Calculated properties

## the gas-phase dissociation InHF2 → InHF + F
ωB97M-V//ωB97X-D3(BJ) results
remark: not checked against measurements
dissociation energy at 0 K: 4.78 eV